Within MS2, Mg2SeTe (P4/mmm) is found to have a heat of formation of -1.1 eV/atom.
VHf3Si4 (Pmmm) was studied in PET-OMat-S (machine-learned potential) (remark: without LO-TO splitting), where its ω_max(Γ) equals 367 cm^-1.
Within hybrid DFT (HSE06), PdTaGe2 (P4/nmm) is found to have an electronic DOS in a window of about ±0.2 eV centered on the Fermi energy of 0.431 states/eV per atom, a Voigt–Reuss–Hill shear modulus of 76.14 GPa, a VRH-averaged elastic modulus E of 198.4 GPa, a C11 of 255.7 GPa, a C12 of 142.4 GPa and a C13 of 116.6 GPa.
GeSnS3Te (P3m1) (biaxially strained by -0.5% in the (0001) plane) was studied in r2SCAN+D3(BJ), where its electronic DOS in a window of about ±0.2 eV centered on the Fermi energy equals 0.278 states/eV per atom, its energy difference ΔE with respect to the unstrained lattice equals 0.507 meV atom⁻¹ and its mean in-plane stress (negative in compression) equals -0.717 GPa.
Cu2LaP2 (I4/mmm) was studied in SCAN, where its atomic volume equals 17 Å³/atom.
Tl2ZnSe4 (I-4) was studied in PET-OMAD-S (machine-learned potential), where its bulk modulus equals 30 GPa.
NiPtIrTa (Pmmm) was studied in hybrid DFT (HSE06), where its lowest zone-center optical phonon frequency (negative if imaginary) equals 85.44 cm^-1.
AlInPBi (Pmm2) was studied in DFT-PBEsol, where its heat of formation equals -0.1 eV/atom.
Within DFT (r2SCAN), PdMg5 (P4/mmm) is found to have a density of 3.135 g/cm³, an average nearest-neighbor distance ⟨d_NN⟩ of 2.926 angstrom, a unit-cell parameter a of 3.255 angstrom, a cell length c of 11.39 angstrom and a mean Pd-site bond distance (CN = 8) of 2.736 angstrom.
TaCs3S2Se2 (Fmm2) was studied in MN12-SX, where its calculated direct band gap equals 3.093 eV.
Within PET-MAD-S 1.6 (machine-learned potential), MgSb2 (Immm) (remark: without LO-TO splitting) is found to have an ω_max(Γ) of 184 cm^-1.
Within MACE-MPA-0 (machine-learned potential), Fe6BSiGe (P-6) is found to have a Voigt–Reuss–Hill shear modulus of 80.62 GPa, a VRH-averaged elastic modulus E of 210.9 GPa, a maximum zone-centre phonon frequency ω_max of the modelled cell of 490.8 cm^-1, an E_mix (ref. Fe6BGe2 and Fe6BSi2, both P-62m) of -4.572 meV atom⁻¹, a Poisson's ratio ν_H in the Hill approximation of 0.308 and a polycrystalline P-wave velocity of 6.176 km s⁻¹.
CdKAs (P4/nmm) was studied in LAK, where its atomic volume equals 29 Å³/atom.
IrNaF6 (R-3) (uniaxial strain ε = +3% along [1-100]) was studied in optB88-vdW, where its electronic DOS in a window of about ±0.2 eV centered on the Fermi energy equals 0.917 states/eV per atom, its spin polarization around the Fermi energy equals -100 % and its largest single-site spin moment (m_max) equals 1.242 μB.
SnGe (I212121) was studied in DFT (r2SCAN), where its density equals 5.524 g/cm³, its average nearest-neighbor distance ⟨d_NN⟩ equals 2.585 angstrom, its unit-cell parameter a equals 6.126 angstrom, its unit-cell parameter b equals 6.131 angstrom, its cell length c equals 12.25 angstrom and its mean Sn-site bond distance (CN = 4) equals 2.730 angstrom.
Within PBEsol+SOC, Fe3S4 (Fd-3m) (remark: doubtful) is found to have an electronic DOS in a window of about ±0.4 eV centered on the Fermi energy of 0.950 states/eV per atom, a largest single-site spin moment (m_max) of 1.441 μB and a largest single-atom μ_orb (magnitude) of 0.058 μB.